Computed values

crystal; space group; system; observed; method; theoretical min. direct gap [eV]
AlSb; F-43m; -2.4% biaxial strain in the (001) plane; unstrained AlSb (F-43m): smallest direct gap 2.3 eV (300 K); GW (G₀W₀@PBE); 2.140
B1 MgS; -; -; -; PBE0; 5.632